| Formula | Symmetry | Theory | Shear modulus (VRH average) [GPa] | Polycrystalline Young's modulus (Hill) [GPa] | c11 [GPa] | c12 [GPa] | c13 [GPa] | c33 [GPa] |
|---|---|---|---|---|---|---|---|---|
| Ag4Zn5Al | P4/mmm | MACE-MPA-0 (machine-learned potential) | 21.59 | 59.18 | 114.3 | 46.08 | 68.16 | 92.47 |